Computed values

NbW3S4Te4 (Pm), Fe substituting for W (next to 1 S), 1 in 6; r2SCAN+rVV10; unit cell dimension a 5.900 angstrom; b lattice parameter 3.376 angstrom; c-axis lattice parameter 13.44 angstrom; average distance from the dopant site to its nearest neighbor 2.273 angstrom; per-atom volume change ΔV/V0 -0.731 %
KLi2AcBi2 (P-3m1); DFT-r2SCAN; formation energy per atom -0.86 eV per atom
Mn2CdBr6, point defect V_Br^× in a sheet, 36-atom cell, from the pure elements; MACE-MPA-0 (machine-learned potential); ΔEf 2.11 eV
triclinic Sn2Ba2Sb3 (P-1), point defect V_Sb^× (site 2 of 3), 28-atom cell; DFT-HSE06; mean density of states in a window of roughly ±0.4 eV centred on EF 0.278 states/eV per atom